| Formula | Space group | Method | Remark | Energy relative to the composition-weighted average of AgCu$_2$Al$_4$ and AgCu$_2$In$_4$ in their I4mm forms [meV/atom] |
|---|---|---|---|---|
| orthorhombic AgCu$_2$AlIn$_3$ | Amm2 | PBEsol | doubtful: the cell and its end members may not have kept one structure | 39.99 |